Simulation summary

With optB88-vdW, we obtain for Ga₄N₂PAs [P3m1, trigonal] (ordered, space group P3m1, 20% unlike pairs) (remark: doubtful: it includes the strain energy of another functional's geometry) a relative energy vs. the P3m1 ordering with 40% heteroatomic pairs of -18.67 meV/atom.